DFT results

We ran r2SCAN on the (001) facet of SrPO$_{3}$F [P2$_{1}$/c] (6.9 Å film) and found that its VBM depth below vacuum is 7.19 eV.